| crystal | symmetry | functional | result |
|---|---|---|---|
| Ca<sub>2</sub>Ga<sub>2</sub>SiO<sub>8</sub>H<sub>2</sub> | I-42m | r2SCAN | conduction-band density-of-states effective mass 0.46 m_0; electron effective density of states (Nc) at room temperature 7.9e+18 cm^-3; ΔE to next CB 2.69 eV; effective hole mass 13 m_0; m<sub>h</sub>* (DOS) 21 m_0; effective DOS N<sub>v</sub> (T = 300 K) 2.4e+21 cm^-3 |
| ordered In<sub>0.5</sub>Al<sub>0.5</sub>Cl<sub>2</sub> | Pnma | r2SCAN+rVV10 | mean Bader basin volume V<sub>Bader</sub> of In 32.1 Å^3; mean Bader basin volume V<sub>Bader</sub> of Al 4.5 Å^3; mean Bader basin volume V<sub>Bader</sub> of Cl 33.1 Å^3 |